{"compound": "second intermediate in the aqueous cleavage of the Zr-O bond of Zr(OH)2F-OZr(OH)3 (a cluster model of ZrO2) by H2O2 (keeping its O-O bond)", "system": "3 further explicit waters, etchant at 1 mol/L, a path on which the metal first binds the new group; at this point: with the bond whole and a new group other than water on the metal", "method": "B3LYP-D4/C-PCM", "Zr-O distance (bond to the leaving group) [Å]": 2.175}
{"compound": "third intermediate in the aqueous cleavage of the Zr-O bond of Zr(OH)3-OZr(OH)3 (a cluster model of ZrO2) by H2O2 (keeping its O-O bond)", "system": "3 further explicit waters, etchant at 1 mol/L, a path on which the metal first binds the new group; at this point: with the bond whole and a new group other than water on the metal", "method": "B3LYP-D4/C-PCM", "Zr-O distance (bond to the leaving group) [Å]": 2.164}
{"compound": "gaseous Zr(O)H2⁻", "system": "doublet, anion of: dihydridooxozirconium", "method": "ωB97X-D3(BJ)", "Zr-O distance [Å]": 1.762, "Zr-H distance (center to ligand) [Å]": 1.965, "H-Zr-H angle [degrees]": 116, "H-Zr-O angle [degrees]": 110}
{"compound": "TS1 for Zr–O cleavage by HCl in the ZrO2 cluster model Zr(OH)3-OZr(OH)3 in aqueous solution", "system": "3 further explicit waters, etchant at 1 mol/L, its parts already together, a path on which the metal first binds the new group; at this point: Zr-Cl forms", "method": "B3LYP-D4/C-PCM", "Zr-O distance (bond to the leaving group) [Å]": 2.134, "magnitude of the imaginary frequency [cm-1]": 64, "Zr-Cl distance (forming bond) [Å]": 3.336, "angle between the forming bond and the bond to the leaving group [degrees]": 77}